Calculations on neutral V_Ni (site 1 of 4) in orthorhombic RhNi4CuAl6 (Amm2) (24 atoms per supercell) with DFT (r2SCAN) yield an average outward relaxation of the first-neighbor shell around the defect of -0.051 Å and a largest displacement magnitude among host-lattice atoms of 0.057 Å.
Calculations on Zn_Al (next to 8 Al, 1 Mo, 1 Ti and 2 W) in orthorhombic TiWMoAl9 (Fmm2) (1 out of 27) with GAM yield a near-Fermi-level density of states (DOS, window half-width ≈ 0.4 eV) of 0.346 states/eV per atom.
With r²SCAN+D3(BJ), we obtain for a sheet of Ti2CF2 (P-3m1) (1 layer) an average nearest-neighbor distance of 2.109 Å, a vertical distance between the top and bottom atoms of 4.748 Å and a unit-cell parameter a of 3.029 Å.
With hybrid DFT (HSE06), we obtain for Fe_Nb in cubic NbIr3 (Pm-3m) (1 out of 8) a near-Fermi-level density of states (DOS, window half-width ≈ 0.4 eV) of 0.284 states/eV per atom, a spin polarisation near the Fermi level of 5.49 %, a total magnetization of the cell of 4.837 Bohr magnetons and a maximum atom-resolved spin moment of 3.824 Bohr magnetons.